We ran LDA on ordered Ta1.5Nb1.5Pt [Pmm2, No. 25] and found that its mean density of states in a window of roughly ±0.2 eV centred on EF is 1.176 states/eV per atom.
When Ti2Ni2Cu2InAl [P-4m2, No. 115] (in the Ti2Pt2Cu2InAl lattice) is calculated with HSE06, the mean density of states in a window of roughly ±0.2 eV centred on EF is 0.391 states/eV per atom.